First-principles data

[r²SCAN] Cu2MgTiSTe3 [Cm]: volume = 26.1 Å³ per atom
[r²SCAN] Mg₄ZnSTe₃Se [P1, no. 1]: onset of strong absorption (10 per μm) = 3.672 eV, reflectance at 589 nm = 18.02 %, refractive index at 589 nm = 2.475, extinction coefficient at 589 nm = 0.000, refractive index at 193 nm = 2.117, extinction coefficient at 193 nm = 1.948
[PET-OMat-S (machine-learned potential)] SbSnPS6 [R3], Cd substituting for Sb, 1 in 4: substitution energy = -0.32 eV
[HSE] HfCoPt2 [I4/mmm], (100) surface, 7.8 Å film: work function = 4.49 eV
[r²SCAN] CaIrFeGe₂(100) surface [I4̄m2, no. 119], 4.1-Å-thick slab: density of states within about 0.2 eV of the Fermi level = 0.452 states/eV per atom, spin polarisation near the Fermi level = -11.14 %, largest spin moment on one atom = 2.792 μB
[r2SCAN+SOC] La₄Pt₂Pd₆Al₇Ni [Amm2, no. 38], pair arrangement: intermediate (remark: doubtful: it includes the strain energy of another functional's geometry): interaction energy of the pair (negative for attraction) = -0.036 eV
[HSEsol] Pb₄SnSe₂Te₃(100) surface [I4mm, no. 107], 8.9-Å-thick slab: electron affinity = 3.81 eV
[r²SCAN] IrNi5Zn4 [P4/mmm], (110) surface, 3.7 Å film: density of states within about 0.2 eV of the Fermi level = 0.835 states/eV per atom